DFT results

Sr2CaRuO6 (space group I4/m) | hybrid DFT (HSE06) | cell volume per atom 13.5 Å³/atom
ScRh5Sb (space group P4/mmm, no. 123) | DFT (PBEsol) | calculated VBM–CBM gap 0.00 eV